Computed values

Formula  Space group  Method  Theoretical smallest direct gap [eV]  Crystal density [g cm⁻³]  Energy above the convex hull of competing phases [meV atom⁻¹]
LiZn2InTe4  I-42m  HSE06+D3  2.43  5.46  6